First-principles data

compound & symmetry & case & theory & remark & result \\
\hline
SrO & P63/mmc & started as wurtzite & RPBE & - & E − E(P63/mmc) -68.95 meV atom⁻¹ \\
Hf1 N3 Ti1 V1 & I4mm & +2.4% biaxial strain in the (001) plane & LAK & - & density of electronic states g(E) within roughly 0.2 eV on either side of the Fermi level 0.558 states/eV per atom \\
In7AlAs8 & Pmm2 & +3% biaxial strain in the (001) plane & WC & - & average volume per atom 28.6 A^3/atom \\
Cd1 Rh2 Sn1 & Fm$\bar{3}$m & - & DFT (PBEsol) & - & average volume per atom 16.1 A^3/atom \\
Ti2 Zn1 & I4/mmm & on the lattice of Hf2Zn & DFT (r2SCAN) & - & calculated E$_{g}$ 0.00 eV \\
Al1 Ga2 Lu1 O6 & Cm & - & DFT-LDA & doubtful & hole eff. mass (directional harmonic avg.) 1.010 m0 \\
Ni1 Si6 Ti2 & Immm & - & SevenNet-l3i5 (machine-learned potential) & doubtful: it relaxed to a cell whose proportions differ from the given one's by over 8% & Voigt–Reuss–Hill shear modulus 48.02 GPa; Young's modulus E in the Hill approximation 128.2 GPa \\
Al2 Cu1 Hg1 O4 & P$\bar{6}$m2 & - & HSE06+D3(BJ)-ATM & - & magnetic moment per atom 0.02 Bohr magnetons per atom \\
Hf3 S5 Se1 & - & 2D sheet, -0.75% biaxial strain in its plane & RPBE & - & ionization energy 6.18 eV \\
Ga2 Sc1 Zr1 & Pmmm & +2% biaxial strain in the (001) plane, other dimensions held & DFT (PBEsol) & - & average nearest-neighbor distance 2.949 angstrom; distance from scandium to the closest atom in its first coordination shell 2.947 angstrom; maximum first-shell Sc–neighbour separation r$_{max}$ 3.105 angstrom \\
infinite-layer CaCoO$_{2}$ & P4/mmm & - & rigid-ion Morse (force field) & doubtful: it relaxed to a cell whose proportions differ from the given one's by over 8% & average volume per atom 12.2 A^3/atom \\
Cr1 N4 Nb3 & Imm2 & at 12 GPa & DFT (PBEsol) & - & average volume per atom 9.7 A^3/atom \\